Compound & Space group & System & Functional & Remark & Result \\
\hline
Ag3 Co7 Rh2 & P3m1 & Al-on-Co substitution (Al_Co) (site 7 of 7), 14.3% Al & PBE & - & DOS near E_F (about ±0.4 eV) 0.936 states/eV per atom; spin polarisation in the vicinity of the Fermi level -49.67 %; net magnetic moment of the simulation cell (spin only) 11.14 μB; maximum local spin moment 1.853 μB \\
Ba5 Si3 & P4/ncc & neutral N at an interstitial site (N_i), 32-atom cell & r²SCAN & doubtful: the average over energy may be far from the value at the Fermi level itself, and can even change the other way & DOS near E_F (about ±0.4 eV) 0.483 states/eV per atom \\
γ-Ir2Zn11 & - & - & PBE & - & DOS near E_F (about ±0.4 eV) 0.311 states/eV per atom \\
ZrTiN2 & P4/mmm & neutral Zr vacancy, 32-atom cell & PBE & - & DOS near E_F (about ±0.4 eV) 0.393 states/eV per atom \\
fluorite-type cobalt disilicide & Fm-3m & - & MS2 & - & DOS near E_F (about ±0.4 eV) 0.342 states/eV per atom \\
Pt2Sn3 & P63/mmc & - & PBE & doubtful & DOS near E_F (about ±0.4 eV) 0.285 states/eV per atom \\
Mo1 Pt1 & P-6m2 & neutral Pt-on-Mo antisite defect (Pt_Mo), under -1% of biaxial strain in the (0001) plane, 36-atom cell & PBEsol & - & DOS near E_F (about ±0.4 eV) 0.796 states/eV per atom \\
HfTaSi & Pnma & neutral Ta-on-Hf antisite, 24-atom cell & PBEsol & - & DOS near E_F (about ±0.4 eV) 0.453 states/eV per atom \\
Mn6CuAlC2 & P4/mmm & Ti substituting for Mn (site 1 of 3), 1 in 24 & r²SCAN & - & DOS near E_F (about ±0.4 eV) 0.581 states/eV per atom; spin polarisation in the vicinity of the Fermi level -19.95 %; net magnetic moment of the simulation cell (spin only) 59 μB; maximum local spin moment 2.856 μB \\
Ir1 Ni3 Si4 Ti4 & Pm & neutral Ir-on-Ni antisite defect (Ir_Ni) (site 3 of 3), 24-atom cell & r²SCAN & - & DOS near E_F (about ±0.4 eV) 0.578 states/eV per atom \\
Mo1 N3 W2 & P31c & Sn-on-W substitution (Sn_W) (site 1 of 2), 1 in 12 & optB88-vdW & - & DOS near E_F (about ±0.4 eV) 0.450 states/eV per atom \\
Ti5SnN6 & C2/m & neutral Ti vacancy (site 3 of 3), 24-atom cell & r²SCAN & - & DOS near E_F (about ±0.4 eV) 0.354 states/eV per atom \\